Simulation summary

triclinic VS2N3Br2 (No. 2), neutral point defect v_S (site 1 of 2), 32-atom cell, from the pure elements by HSE06+D3(BJ) (remark: doubtful: it includes the strain energy of another functional's geometry) → formation energy -0.7 eV
tetragonal Sr2RuGaN (No. 123), neutral point defect N_Ga, 30-atom cell, from the pure elements by r²SCAN (remark: doubtful) → formation energy 1.8 eV
trigonal In4P2AsSb (No. 156), neutral point defect Sb_In (next to 1 As and 3 Sb), 32-atom cell, from the pure elements by WC (remark: doubtful: it includes the strain energy of another functional's geometry) → formation energy 1.2 eV
EuGe2-type BaSi2, neutral point defect H_i, 27-atom cell, Ba-rich by r2SCAN+SOC → formation energy -0.1 eV
rhombohedral Pd3AuBi2Sb6 (No. 148), neutral point defect Au_Bi, 48-atom cell, from the pure elements by r²SCAN → formation energy 0.6 eV
hexagonal TiNiSi (No. 189), neutral point defect V_Ti, 27-atom cell, from the pure elements by MACE-MPA-0 (machine-learned potential) → formation energy 2.7 eV
tetragonal K2VFCl4 (No. 123), neutral point defect v_K, 32-atom cell, from the pure elements by SOGGA (remark: doubtful: it includes the strain energy of another functional's geometry) → formation energy 3.3 eV
monoclinic InAl2N2P (No. 8), neutral point defect P_i, 36-atom cell, from the pure elements by PET-OMat-S (machine-learned potential) → formation energy 3.0 eV
monoclinic In4Ga4PSb7 (No. 6), neutral point defect P_Sb (site 4 of 7), 32-atom cell, from the pure elements by HSE06 (remark: doubtful: it includes the strain energy of another functional's geometry) → formation energy -0.1 eV
orthorhombic VCrB2 (No. 38), neutral point defect v_V, 28-atom cell, from the pure elements by PET-OMAD-S (machine-learned potential) → formation energy 3.9 eV
Hf3TiS5Se3, neutral point defect V_Se (site 3 of 3) in a sheet, 36-atom cell, from the pure elements by LDA (remark: doubtful: it includes the strain energy of another functional's geometry) → formation energy 2.6 eV
monoclinic CdZn7SeTe7 (No. 6), neutral point defect Zn_i, 32-atom cell, from the pure elements by SG4 (remark: doubtful: it includes the strain energy of another functional's geometry) → formation energy 1.7 eV